First-principles data

We ran rev-vdW-DF2 on the band of the Si-O stretch of OH bonded to Si (mixed with the motion of the slab's own bonds; 2 modes per cell) at the reacting site before the step O-HfCl3* + tBuOH → O-HfCl2(OtBu)* + HCl (earlier: HfCl4 binds at O-H and loses Cl as HCl) on hydroxylated (101) face of α-cristobalite SiO2 with 4.9 OH nm⁻² present as single silanols (supercell cross-section 1.6 nm²) and found that its avg. bond length (stretching bonds) is 1.629 Å.